Computed values

Rh<sub>3</sub>NbTi<sub>2</sub> [P4/mmm], neutral Rh on the Ti site (Rh<sub>Ti</sub>), 24-atom supercell, elemental reference states by r²SCAN (remark: doubtful) → defect formation enthalpy ΔH<sub>f</sub> 1.07 eV
AlAu<sub>3</sub>Pd<sub>4</sub> [I4/mmm], neutral Pd monovacancy (V<sub>Pd</sub>), 32-atom supercell, elemental reference states by r²SCAN → defect formation enthalpy ΔH<sub>f</sub> 1.08 eV
Mo<sub>3</sub>NbAs<sub>6</sub> [Cm], neutral Nb on the Mo site (Nb<sub>Mo</sub>) (next to 6 As), 30-atom supercell, elemental reference states by GGA-PBEsol → defect formation enthalpy ΔH<sub>f</sub> -0.29 eV
Sb<sub>3</sub>AsS<sub>6</sub>, neutral S monovacancy (V<sub>S</sub>) (site 5 of 6) in a sheet, 40-atom supercell, elemental reference states by MS-B86bl (remark: doubtful: it includes the strain energy of another functional's geometry) → defect formation enthalpy ΔH<sub>f</sub> 1.03 eV